InP (F-43m) with S on 1.56% of the P sites (3.1×10²⁰ cm⁻³), periodic array of neutral dopants, at the undoped r2SCAN+rVV10 lattice, no spin-orbit coupling
functional: LAK on r2SCAN geometries
remark: not checked against measurements; the Fermi level is uncertain; the sampled k-points may miss some valleys
Fermi energy measured from the bottom of the conduction band: 0.764 eV

polar orthorhombic ZrO2 (space group 29) with a cation-site Ge fraction of 6.25%, lattice-matched to the polar phase's (111) plane under +1% biaxial strain, own minimum-energy orientation, cation disorder from a single Zr30Ge2O64 SQS
functional: HSE06 on r2SCAN+rVV10 geometries
remark: not checked against measurements
energy relative to the polar orthorhombic Pca2_1 film: 0.0 meV per formula unit

free-standing ZrO2 slab (parent phase: polar orthorhombic Pca21, orientation: (111), cation layers: 5), polar axis c, in-plane lattice relaxed, with areas as cut, with 1 × (OH⁻ added on the positive face and H⁺ added on the negative face) per 46 Å² cell
functional: r2SCAN+rVV10
remark: not checked against measurements
effective coordination number in cation layer 1, counted from the positively polarized surface: 6.1
effective coordination number in cation layer 2, counted from the positively polarized surface: 6.7
effective coordination number in cation layer 3, counted from the positively polarized surface: 6.8
effective coordination number in cation layer 4, counted from the positively polarized surface: 6.7
effective coordination number in cation layer 5, counted from the positively polarized surface: 5.9

gas-phase dissociative electron attachment e⁻ + BH(OEt) → B(OEt)⁻ (as loosely held pieces) + H
functional: PBE0-D3(BJ)//ωB97X-D3(BJ)
remark: not checked against measurements
thermochemical threshold at 0 K: 1.67 eV

a-In-Ga-O (cation ratio In:Ga = 1:1), O atom (neighbours Ga at 1.87 Å (which has 4 O), Ga at 1.94 Å (5 O), In at 2.23 Å (7 O), In at 2.29 Å (6 O)), quenched, defect-free, sample ID 4, 1 eV broadening applied, energy calibrant: measured ZnO peak
functional: r2SCAN with a full core hole
remark: not checked against measurements; a learned potential made the glass
O K-edge XAS peak cross-section (1st of 2 peaks): 1.38 Mb
O K-edge absorption cross section at the 2nd of 2 peaks: 0.87 Mb

(001) face of silicon (2×1 structure, rest of the surface covered with H), band of the antisymmetric deformation of SiH3 bonded to Si (mixed with the antisymmetric deformation of SiH3 bonded to Ge; 2 modes per cell) at the reacting site after the step Si2H6(g) → SiH3* + SiH3* (at neighbouring atoms of two dimers in one row (bare Si and bare Ge)), supercell cross-section 2.4 nm²
functional: r2SCAN+rVV10
remark: the product may have lower forms
contribution of the assigned motion to the band: 74 %

LaRhZn intermetallic (space group Pnma), r2SCAN-optimized geometry with lattice parameters b < a < c
functional: DFT (r2SCAN)
specific Sharvin conductance, (001) plane: 0.244 ×10¹⁵ S/m²
specific Sharvin conductance, (100) plane: 0.275 ×10¹⁵ S/m²
specific Sharvin conductance, (010) plane: 0.392 ×10¹⁵ S/m²
specific Sharvin conductance, (110) plane: 0.373 ×10¹⁵ S/m²
specific Sharvin conductance, (101) plane: 0.275 ×10¹⁵ S/m²
specific Sharvin conductance, (011) plane: 0.388 ×10¹⁵ S/m²

CH3CH2CH3 adsorbed on the Si-terminated Mo5Si3(110) surface
functional: r2SCAN+rVV10//rev-vdW-DF2
remark: the same calculation in rev-vdW-DF2 missed its lab check on binding energies
Gibbs free energy change on adsorption (harmonic) at 200 °C and 10 Pa: 0.72 eV
Gibbs free energy change on adsorption (harmonic) at 300 °C and 10 Pa: 0.93 eV
Gibbs free energy change on adsorption (harmonic) at 400 °C and 10 Pa: 1.13 eV